Simulation summary

Task: estimate the a mean-field microkinetic model on optB88-vdW//rev-vdW-DF2 (worse than guessing on published processes) result for Ni2Si growth by thermal ALD from successive pulses of Ni(CO)4, SiHCl3 and H2 on a δ-Ni2Si(100) substrate with Ni termination (cell axes b < a < c) (doses: 10 Pa for 2 s then 100 Pa for 10 s then 100 Pa for 10 s, with 5 s purges) (remark: this model missed its lab check; growth from the precursor alone may be false; the model has no sink for the precursor's carbon, so any that stays limits growth; unlimited, CVD-like growth from an endless supply of gas, off the film's composition, with solid C favoured).
Answer: net Ni growth per cycle (400 °C) 160000 atoms/nm² and net Si growth per cycle (400 °C) 98 atoms/nm²

Task: estimate the a mean-field microkinetic model on rev-vdW-DF2 (worse than guessing on published processes) result for NiSi growth by thermal ALD from nickel acetylacetonate, Ni(acac)2, followed by SiH3N(CH3)2 on a NiSi(111) surface terminated by both Ni and Si (doses: 10 Pa for 2 s then 100 Pa for 10 s, with 5 s purges, acac: acetylacetonate) (remark: this model missed its lab check; growth from the precursor alone may be false; the model has no sink for the precursor's carbon, so any that stays limits growth; saturation is unsure, as dense layers rebuild the surface; no growth of NiSi, with solid C favoured; that may be false, as this functional puts deposition too far uphill).
Answer: net Ni growth per cycle (200 °C) 0.00 atoms/nm² and net Si growth per cycle (200 °C) 0.00 atoms/nm²